Computed values

With r2SCAN, we obtain for interstitial H at the Σ5(310)[001] STGB in CsCl-type RuAl (1.18 solute atoms per nm²) (remark: not checked against measurements) a segregation energy from the same sort of site in bulk RuAl (negative if bound) at the most stable site of -0.46 eV.